Simulation summary

Calculations on a Ga atom (bonded to 5 O; to 4 O without the defect; 2.77 Å from the defect) at interstitial H (charge -1; as a hydroxyl; nearest metals Ga at 2.4 Å, Ga at 2.7 Å, In at 2.7 Å, Ga at 2.8 Å and In at 3.2 Å) in amorphous oxide of In and Ga in the atomic ratio 1:5 with r²SCAN (remark: not checked against measurements; a learned potential made the glass; it may ionize in a larger cell; metals trap two of the electrons, and in HSE06 such forms are almost never as stable as charge +1; without the cell's charged background, about 0.2 eV higher per unit of positive charge; with the core hole its sign may differ) yield an initial-state Ga 1s core-level shift (CLS) from the mean Ga binding energy in the defect-free film of 0.08 eV and an initial-state Ga 1s core-level shift (CLS) from the same atom's binding energy in the pristine structure of -0.14 eV.